Task: estimate the PBEsol on HSE06 geometries result for interstitial H in monoclinic HfO2 in P21/c (charge 0, spin 1/2, about C1 symmetry, nucleus: Hf with 7 O at 2.05 to 2.26 Å and 1 H at 2.13 Å, 2.13 Å from the atom with the most spin) (remark: this charge is never the stable one).
Answer: atomic spin population (Voronoi partitioning) 0.057 electrons

Q: What does r²SCAN on HSE06 geometries give for interstitial Zr in diamond cubic Si in Fd-3m (charge 0, spin 1, about C3v symmetry, nucleus: Zr with 10 Si at 2.48 to 2.83 Å, part of the defect and with the most spin) (remark: the ground state is unsure; not fully relaxed)?
A: The atomic spin population (Voronoi partitioning) is 0.529 electrons.

Q: What does r²SCAN on HSE06 geometries give for C on O's site next to interstitial F in α-quartz SiO2 in P3221 (charge 0, spin 1/2, about C1 symmetry, nucleus: Si with 3 O at 1.61 Å and 1 C at 1.82 Å, 1.82 Å from the atom with the most spin, mean of 2 alike)?
A: The atomic spin population (Voronoi partitioning) is 0.016 electrons.

Task: estimate the PBEsol on HSE06 geometries result for a vacancy–vacancy defect pair (VP–VGa) in 3C-GaP (charge +2, spin 1, about Cs symmetry, nucleus: P with 4 Ga at 2.36 to 2.37 Å, 7.63 Å from the atom with the most spin, mean of 2 alike).
Answer: atomic spin population (Voronoi partitioning) 0.036 electrons

Task: estimate the r²SCAN on HSE06 geometries result for O on C's site next to a vacancy of C in 4H-SiC in P63mc (4H polytype, charge -1, spin 1/2, on the hexagonal site of C and the quasi-cubic site of C, about Cs symmetry, nucleus: Si with 3 C at 1.89 to 1.94 Å and 1 Si at 2.30 Å, 2.3 Å from the atom with the most spin).
Answer: atomic spin population (Voronoi partitioning) 0.010 electrons

Q: What does HSE06 give for Au at an interstitial site (Auᵢ) in beta-Si₃N₄ (charge -2, spin 1/2, about Cs symmetry, nucleus: Si with 5 N at 1.73 to 2.05 Å, 3.58 Å from the atom with the most spin) (remark: this charge is never the stable one)?
A: The atomic spin population (Voronoi partitioning) is 0.012 electrons, the local s-channel spin population (PAW-sphere projection) is 0.001 electrons, the integrated p spin density inside the atomic PAW sphere is 0.005 electrons and the d contribution to the site's PAW-sphere spin magnetisation is 0.003 electrons.

Task: estimate the PBEsol on HSE06 geometries result for a vacancy of O next to interstitial H in Si2N2O in Cmc21 (charge -2, spin 1/2, about C1 symmetry, nucleus: Si with 1 O at 1.64 Å and 3 N at 1.70 to 1.74 Å, 4.66 Å from the atom with the most spin).
Answer: atomic spin population (Voronoi partitioning) 0.016 electrons

Q: What does DD-PBE0 on HSE06 geometries give for a Fe-on-Ga substitution (FeGa) in InGaZnO₄ in P2/m, #10 (Ga and Zn ordered in rows, charge +1, spin 2, about Cs symmetry, nucleus: Ga with 5 O at 1.87 to 2.15 Å, 3.32 Å from the atom with the most spin, mean of 2 alike)?
A: The atomic spin population (Voronoi partitioning) is 0.005 electrons.

Q: What does PBEsol on HSE06 geometries give for interstitial H next to interstitial H in monoclinic ZrO2 in P21/c (charge +1, spin 1/2, about C1 symmetry, nucleus: Zr with 7 O at 2.13 to 2.25 Å and 1 H at 2.39 Å, with the most spin) (remark: this charge is never the stable one)?
A: The atomic spin population (Voronoi partitioning) is 0.251 electrons.

Q: What does DD-PBE0 on HSE06 geometries give for a N-on-O substitution (NO) in zircon-type HfSiO₄ (charge 0, spin 1/2, about Cs symmetry, nucleus: Si with 3 O at 1.62 Å and 1 N at 1.71 Å, 1.71 Å from the atom with the most spin)?
A: The atomic spin population (Voronoi partitioning) is 0.015 electrons.

Q: What does HSE06 give for interstitial O in rutile SnO2 in P42/mnm (charge +1, spin 1/2, about C1 symmetry, nucleus: Sn with 6 O at 1.96 to 2.11 Å, 2.11 Å from the atom with the most spin)?
A: The atomic spin population (Voronoi partitioning) is 0.000 electrons, the local s-channel spin population (PAW-sphere projection) is -0.001 electrons, the integrated p spin density inside the atomic PAW sphere is -0.001 electrons, the d contribution to the site's PAW-sphere spin magnetisation is 0.002 electrons and the f-orbital spin population in the atom's PAW sphere is 0.001 electrons.

Q: What does DD-PBE0 on HSE06 geometries give for a Cu-on-Si substitution (CuSi) in zinc-blende SiGe in F4̄3m, #216 (an ordered alloy, charge -2, spin 1/2, about Cs symmetry, nucleus: Si with 4 Ge at 2.41 Å, 5.88 Å from the atom with the most spin, mean of 2 alike)?
A: The atomic spin population (Voronoi partitioning) is 0.037 electrons.

Q: What does HSE06 give for Fe on Ga's site next to a vacancy of N in wurtzite GaN in P63mc (charge +1, spin 5/2, about Cs symmetry, nucleus: Fe with 3 N at 1.93 to 1.94 Å, part of the defect and with the most spin)?
A: The atomic spin population (Voronoi partitioning) is 4.079 electrons, the local s-channel spin population (PAW-sphere projection) is 0.024 electrons, the integrated p spin density inside the atomic PAW sphere is 0.085 electrons and the d contribution to the site's PAW-sphere spin magnetisation is 3.862 electrons.

Q: What does PBEsol on HSE06 geometries give for Fe on Hf's site in HfZrO4 in Pc (polar orthorhombic phase, Hf and Zr in alternate (001) planes, charge 0, spin 3, about C1 symmetry, nucleus: Fe with 6 O at 2.03 to 2.09 Å, part of the defect and with the most spin) (remark: a lower, rearranged state exists; not a gapped ground state in this method)?
A: The atomic spin population (Voronoi partitioning) is 4.051 electrons.

Q: What does PBEsol on HSE06 geometries give for a N–C defect pair (NO–CO) in sapphire (Al₂O₃) (charge +1, spin 1, about C1 symmetry, nucleus: Al with 5 O at 1.86 to 1.99 Å and 1 C at 2.02 Å, 2.02 Å from the atom with the most spin) (remark: the ground state is unsure)?
A: The atomic spin population (Voronoi partitioning) is 0.076 electrons.

Task: estimate the HSE06 result for a vacancy–vacancy defect pair (VGe–VGe) in α-Ge (at the measured lattice, charge -2, spin 1, about C2h symmetry, nucleus: Ge with 4 Ge at 2.45 to 2.51 Å, 4.0 Å from the atom with the most spin, mean of 4 alike) (remark: the ground state is unsure; probably depends on the cell's size).
Answer: atomic spin population (Voronoi partitioning) 0.028 electrons, local s-channel spin population (PAW-sphere projection) 0.004 electrons, integrated p spin density inside the atomic PAW sphere 0.011 electrons and d contribution to the site's PAW-sphere spin magnetisation 0.001 electrons

Q: What does r²SCAN on HSE06 geometries give for a vacancy–vacancy defect pair (VO–VO) in cubic Y₂O₃ in Ia3̄, #206 (charge -1, spin 1/2, about C2 symmetry, nucleus: Y with 5 O at 2.28 to 2.31 Å, 3.96 Å from the atom with the most spin, mean of 2 alike)?
A: The atomic spin population (Voronoi partitioning) is 0.104 electrons.

Q: What does DD-PBE0 on HSE06 geometries give for a Mn-on-Ga substitution (MnGa) in β-Ga₂O₃ (charge 0, spin 2, on the Ga site with 6 O at a mean 2.00 Å, about C1 symmetry, nucleus: Mn with 6 O at 1.92 to 2.21 Å, part of the defect and with the most spin)?
A: The atomic spin population (Voronoi partitioning) is 3.778 electrons.